First-principles data

Zn3SCl4 (I-4m2) by r2SCAN+D4 => average volume per atom 23 Å3/atom